| Compound | Theory | Remark | Allen-Feldman thermal conductivity (600 K) [W/(m K)] |
|---|---|---|---|
| La-doped Nb₂O₅ glass (22 cation % La) | r2SCAN+rVV10 | a learned potential made the glass; this method failed its lab check; its conductivities tend to be low | 0.860 |
| Pb-Ba-Bi-O glass (cation ratio Pb:Ba:Bi = 50:40:10) | r2SCAN+rVV10 | a learned potential made the glass; this method failed its lab check; its conductivities tend to be low | 0.364 |
| W-doped ZrO₂ glass (17 cation % W) | r2SCAN+rVV10 | a learned potential made the glass; this method failed its lab check; its conductivities tend to be low | 1.06 |
| GaGe₃Se₆ glass | r2SCAN+rVV10 | a learned potential made the glass; this method failed its lab check; its conductivities tend to be low | 0.191 |